First-principles data

Crystal; Space group; Case; Functional; Remark; Relaxed d_1,2 (top layer = 1) [Å]; Relaxed d_2,3 (top layer = 1) [Å]; Relaxed d_3,4 (top layer = 1) [Å]
Co1 Si1; P213; freestanding 0.76-nm-thick (111)-oriented thin film, 12 atomic layers, unlike faces with the top one Co-terminated and cut 0.71 Å above the next Si layer, with 3 F atoms/nm² adsorbed in an ordered layer on the top face; r²SCAN; magnetic here, unlike the bulk, perhaps spuriously; 0.370; 0.818; 0.921
C1 Ta1; Fm-3m; freestanding 1.79-nm-thick (100)-oriented thin film, 8 atomic layers; r²SCAN; -; 2.204; 2.232; 2.244